r²SCAN run on benitoite-type BaTiSi3O9 finished: computed least direct gap = 3.71 eV
r²SCAN run on α-ZnSO4 finished: computed least direct gap = 4.87 eV
r²SCAN run on SrB2C2 in I4/mcm, #140 finished: computed least direct gap = 0.79 eV
r²SCAN run on Ba3La4O9 in R3, #146 finished: computed least direct gap = 3.33 eV